DFT results

The recoil ejection of H from the surface of Si(100)(2×1) with H–Si–Si–H dimers after taking up 0.8 × 10¹⁴ HCl/cm² (hydrogen at a depth of 0.49 Å from the slab's highest atom, attached through 1 H–Si bond, recoiling perpendicularly outward, 0 K, 1.18 nm² cell) was studied in r2SCAN, where its H–Si bond length to the surface before the recoil equals 1.49 Å and its Bader partial charge on the recoil hydrogen atom before it is kicked equals -0.61 e.
Within rev-vdW-DF2, the surface reaction CH₃NHCH₂C_ads → CH₃NHCHC_ads + H_ads on single-crystal Ni(111) is found to have a dTS(C-H), breaking bond of 1.47 Å, a modulus of the imaginary harmonic frequency of the transition structure on a rigid slab of 925 cm⁻¹, a total net Bader charge of the adsorbed species in the TS geometry of -0.43 e and a ZPE difference between transition state and initial state of -0.16 eV.
Within B2GP-PLYP-D3(BJ)//ωB97X-D3(BJ), gaseous CClBr2I (name: dibromochloroiodomethane) (remark: not checked against measurements; the ion is at best metastable) is found to have an adiabatic ionization energy (AIE) including structural rearrangement of the cation of 9.47 eV.
the gas-phase reaction SiCl(NMe2)3 → SiCl(NMe2)2 + NMe2 was studied in PBE0-D3(BJ) (remark: not checked against measurements), where its bond dissociation energy at 298 K (as an enthalpy) equals 387.7 kJ mol⁻¹ and its entropy of reaction, ΔS_rxn (T = 298 K, P = 1 bar) equals 196 J/(mol K).
Within r2SCAN, an O atom (bonded to 2 In and 1 Ga; 3.48 Å from the defect) at interstitial H (charge -1; as H on metal; nearest metals Zn at 1.6 Å, Zn at 1.7 Å, Ga at 3.0 Å, In at 3.1 Å and Zn at 3.1 Å) in a-InGaZnO₄ (low density, 5.24 g/cc) (remark: such values missed their lab check; a learned potential made the glass; usually not the lowest form at this charge; includes a lasting rearrangement of the glass) is found to have a C_Q(¹⁷O) of 4.82 MHz and an EFG asymmetry parameter η of 0.55.
the vacancy left by removing one Al atom from the Al/Rh-terminated (211) surface of CsCl-type RhAl (surface reconstruction not considered) was studied in RPBE (remark: the same calculation in r2SCAN missed its lab check on pure metals' adatoms; this ideal face wouldn't be stable in equilibrium), where its migration barrier along [011̄] equals 1.57 eV, its total activation energy of diffusion (E_form + E_mig) in the [011̄] direction, stoichiometric crystal at 300 °C equals 2.59 eV, its diffusion barrier Em perpendicular to [011̄] equals 2.68 eV and its Arrhenius activation energy for diffusion (formation + migration) at right angles to [011̄], stoichiometric material at 300 °C equals 3.71 eV.
An ordered monolayer of the carboxylic acid C5H10O2 (R-COOH → RCOO* + ½ H2, R = butyl) on (0001) face of bare cobalt (3.81 molecules/nm², 1 per cell) was studied in BEEF-vdW on rev-vdW-DF2 geometries (remark: not checked against measurements), where its SAM formation energy per molecule vs the unfunctionalized surface and gas-phase precursor (negative if exothermic) equals -0.97 eV and its work function of the bare surface equals 5.13 eV.
Within r2SCAN+rVV10, wurtzite Zn₀.₆₇Mg₀.₃₃O doped with Ga (12.5% of cation sites), charge-compensated by cation vacancies (6.25% of cation sites) (zero stress, one Zn₂₃Mg₁₆Ga₆O₄₈ special quasirandom structure (SQS), single-domain) (remark: not checked against measurements) is found to have an e33 piezoelectric coefficient of 1.82 C/m², an e31 piezoelectric coefficient of -0.67 C/m², an e15 piezoelectric coefficient of -0.42 C/m² and an e31,f of -1.96 C/m².
interstitial H at the metastable form of the coincidence interface of Al-terminated θ-CuAl2(001) with Ta-terminated WC-type TaN(0001) (1 solute per 1.08 nm², 3:15 surface unit cell match, twist angle 15°, TaN strain 0.1% and -3.7%) was studied in PBEsol (remark: not checked against measurements; an idealized interface, with no sites tried inside the TaN; the clean interface may be only metastable), where its ground-state-site segregation energy from an interstitial site in bulk CuAl₂ (negative if energetically favourable) equals -0.54 eV.
Within LAK on r2SCAN geometries, an O atom (bonded to 3 In at 2.08 to 2.16 Å) in amorphous In-Ga-Zn oxide (In:Ga:Zn = 4:2:3) (defect-free, quenched sample 3) (remark: such values missed their lab check; a learned potential made the glass; the sign means little, as η is near 1) is found to have a C_Q(¹⁷O) of -3.29 MHz.
Ti on the Al site in CuAl₂ in I4/mcm, no. 140 (theta-phase crystal structure, 96 atomic sites per supercell) was studied in r2SCAN, where its μ(Ti) equals 0.14 μB.
Within r2SCAN, polar orthorhombic (Pca21) Hf0.5Zr0.5O2 with Ce on 3.12% of the cation sites (stress-free, one quasi-random Zr16Hf15CeO64 cell) (remark: not checked against measurements) is found to have a mean electronic dielectric constant of 4.95.
the transfer of one hydrogen atom from adsorbed Mo(NH₃)F₂ to the Mo/N-terminated β-Mo₂N(001) surface to leave adsorbed Mo(NH₂)F₂ was studied in RPBE//rev-vdW-DF2 (remark: this method puts whole depositions too far uphill), where its energy change of the surface reaction, each species adsorbed on its own equals -0.35 eV.
Interstitial Cu in monoclinic HfO₂ (charge +2, spin 1/2, about Ci symmetry, nucleus: Hf with 7 O at 2.04 to 2.23 Å and 1 Cu at 2.55 Å, 2.55 Å from the atom with the most spin, mean of 2 alike) was studied in DD-PBE0 on HSE06 geometries, where its spin-up minus spin-down electron count in the atom's Voronoi cell equals -0.005 electrons.
Within optB86b-vdW, 4L-MoS₂ (AbA CaC AcA CbC) (site order: bottom to top, uppercase = anion) (remark: not checked against measurements) is found to have a calculated energy band gap of 1.0 eV.
Within r2SCAN+rVV10, cation-codoped polar orthorhombic HfO₂ containing In (6.25% of cation sites) and Nb (6.25% of cation sites) (σ = 0, Hf₂₈In₂Nb₂O₆₄ SQS (one configuration), homogeneous P reversal through Pbcm, O anions traversing the metal planes) (remark: this method missed its lab check; real films switch at far lower fields) is found to have an intrinsic coercive field from the maximum slope of the switching path, forward of 17.1 MV/cm and an intrinsic Ec from the steepest slope of the path (backward) of 16.8 MV/cm.
Within r2SCAN+rVV10, an F atom (in F4H2NW; bonded to W) of the adsorbed product of the step N-WF5* + NH3 → N-WF4(NH2)* + HF (earlier: WF6 binds at N-H and loses F as HF) on β-Si₃N₄ (0001) with surface densities of 6.0 nm⁻² for NH₂ and 6.0 nm⁻² for NH (θ = 0.67 nm⁻²) (remark: the product may have lower forms) is found to have a fluorine–tungsten bond length of 1.94 Å and a perpendicular height above the outermost heavy atom of the adsorbate-free substrate of 3.3 Å.
nitrogen substituting for oxygen in amorphous indium zinc oxide with In:Zn = 1:1 (O site originally coordinated by Zn (1.95 Å) and two In (2.05, 2.11 Å), EF at the CBM, referenced to ½N₂ and ½O₂) was studied in HSE06 (remark: a learned potential made the glass; not checked against measurements, and a related check on crystals missed; one site in one model), where its ΔEf (charge +1) equals 4.53 eV and its ΔEf (charge -1) equals 4.06 eV.
the reaction [WO(O₂)(OH)₂(H₂O)₂] ⇌ [WO₂(O₂)(OH)]⁻ + 2 H₂O + H⁺ in aqueous solution (ligand, in any protonation state: peroxide) was studied in LC-ωPBE-D3(BJ)/SMD//B3LYP-D4 with no outer waters and a literature proton hydration energy (remark: the same calculation in ωB97M-V/SMD missed its lab check; the method's mean absolute error on like measurements is 4.1 log units), where its acid ionization constant (pK_a) at 25 °C equals -1.0.
An O atom (bonded to 1 In and 3 Zn at 1.99 to 2.24 Å) in amorphous indium gallium zinc oxide with an atomic ratio of In:Ga:Zn = 2:1:2 (pristine structure from quench run 3) was studied in HSE06 on r2SCAN geometries (remark: such values missed their lab check; a learned potential made the glass), where its C_Q(¹⁷O) equals -3.78 MHz.
Within r2SCAN, a free-standing 1.85 nm thick (100) film of Ag in Fm-3m (9 atomic layers) is found to have a relaxed interlayer distance between layers 1 and 2 from the top of 2.008 Å, a relaxed interlayer distance between layers 2 and 3 from the top of 2.062 Å and a relaxed interlayer distance between layers 3 and 4 from the top of 2.064 Å.
the TiSi(210) surface reaction SiH₃I* → SiH₂I* + H* (Si-terminated slab, cell edges b < c < a) was studied in rev-vdW-DF2 (remark: this method missed its lab check; it probably has a faster way to split), where its activation energy from the adsorbed reactant equals 0.18 eV and its apparent activation barrier, referenced to the gas-phase reactant equals -1.61 eV.
Within LDA, GaN:Sc (41.7 cat%), layered hexagonal structure with the layers fixed flat (lattice-matched in plane to wurtzite (0001), biaxially strained by -3%, one SQS supercell (Ga₂₈Sc₂₀N₄₈)) (remark: not checked against measurements) is found to have a cell length a of 3.204 Å and a c-axis length of 4.933 Å.
The reaction ZrH* + F* + SiH4(g) → ZrH2* + SiH3F(g) at a top Zr atom (originally bonded to 6 F) on β-ZrF₄(100) surface (1.54 nm² surface cell) was studied in HSE06-D3(BJ)//r2SCAN+rVV10 (remark: not checked against measurements), where its reaction energy of ligand uptake equals 0.97 eV.
Within r2SCAN + Landauer transport, Si segregated to the Σ3 (112)[11̄0] coherent twin STGB in body-centred cubic Mo (Mo-site substitution, solute areal density 1.37 nm⁻²) (remark: this method missed its lab check on pure metals' clean boundaries; may not be converged) is found to have an added area-specific resistance vs. the undoped boundary of 0.082 fΩ m², a specific resistance of 0.742 fΩ m², a mean electron reflection probability of 47.1 % and a G/A (Landauer) of 0.6345 ×10¹⁵ S/m².
Within B2GP-PLYP-D3(BJ)//ωB97X-D3(BJ), the gas-phase ion-pair formation e⁻ + Si2H5(NiPr2) → SiH3SiH2NCH(CH3)2⁺ (rearranged) + iPr⁻ + e⁻ (parent molecule: (diisopropylamino)disilane) (remark: not checked against measurements) is found to have a 0 K thermochemical threshold energy of 8.27 eV.
Within transition-state theory on optB88-vdW//r2SCAN+rVV10, the reaction C4H12NOSi* + H2O → C4H13NOSi + OH* at a full inhibitor layer of bis(dimethylamino)dimethylsilane (bound by SiMe2(NMe2)2 + H* → SiC4H12N* + C2H7N; 3.1 per nm²) on amorphous Ta₂O₅ with 4.7 OH/nm² (1.27 nm² surface unit cell, gas-phase pressure of 10 Pa) (remark: r2SCAN+rVV10 missed its lab check on layers' densities and losses; a lower path may exist; one patch of a glass that a learned potential made; the loss may only thin the layer; the products lie above the transition state; the slab has a lower form) is found to have a log10 of the net turnover frequency in s⁻¹ at 150 °C, neglecting competing reactions of -7.6, a log10 of the net turnover frequency in s⁻¹ at 250 °C, neglecting competing reactions of -4.6, a log10 of the net turnover frequency in s⁻¹ at 350 °C, neglecting competing reactions of -2.6 and a log10 of the net turnover frequency in s⁻¹ at 450 °C, neglecting competing reactions of -1.2.
a monoclinic P21/c HfO₂ (001) film sandwiched between short-circuited W(110) electrodes (8 cation planes thick, clamped to the polar phase's lattice, twofold axis a along the polar phase's long axis, bcc W strained to fit the film, abrupt single-domain model, at the wider of its two interfaces) was studied in r2SCAN+rVV10 (remark: not checked against measurements; the film reconstructed here), where its interfacial separation (outermost film cations to first electrode plane) equals 2.76 Å, its first-layer buckling of the electrode equals 0.28 Å, its total Bader charge in the interface-side half of the electrode slab equals 1.41 e/nm², its avg. Bader charge, outermost film O equals -1.27 e and its maximum vertical offset Δz of the film's O from its outermost cations (positive toward the electrode) equals 1.15 Å.
the gas-phase dissociative ionization e⁻ + AlMe(NHMe) → Al(NHMe) + CH3⁺ + 2 e⁻ was studied in CCSD(T)//ωB97X-D3(BJ) (remark: not checked against measurements), where its 0 K thermochemical threshold energy equals 11.46 eV.
Within RPBE//rev-vdW-DF2, SiFI adsorbate on the silicon-terminated (112) face of tetragonal-phase WSi₂ (remark: the same calculation in rev-vdW-DF2 missed its lab check) is found to have a formation energy relative to HF(g), SiH₄(g), HI(g) and H₂(g) of -1.90 eV.
the Σ21 [1̄11] symmetric tilt grain boundary with a (541) boundary plane in fcc aluminum was studied in PBEsol (remark: not checked against measurements; the work of separation may be too high), where its interfacial work of separation equals 1.84 J/m^2.
Within PBE0-D3(BJ)//ωB97X-D3(BJ), the gas-phase ion-pair formation e⁻ + BMe2(PH3) → BMe(PH3)⁺ (rearranged) + CH3⁻ + e⁻ (remark: not checked against measurements; a structure keeps a stray imaginary mode) is found to have a 0 K thermochemical threshold energy of 9.82 eV.